Calculated properties

Q: What does harmonic transition-state theory on RPBE//rev-vdW-DF2 give for the surface dissociation step CH3CH* + * → CH2CH* + H* on Al/Ir-terminated IrAl(110)?
A: The log10 k_fwd (s⁻¹) at 200 °C is 6.6, the log10 k_fwd (s⁻¹) at 300 °C is 7.7, the log10 k_fwd (s⁻¹) at 400 °C is 8.4 and the log10 of the backward rate constant in site⁻¹ s⁻¹ at 300 °C and unit coverages is 3.6.